Simulation summary

* Sc₃PTe (P1̄), neutral Sc vacancy (VSc) (site 3 of 3), 30-atom supercell: HISS electronic DOS in a window of about ±0.4 eV centered on the Fermi energy 0.538 states/eV per atom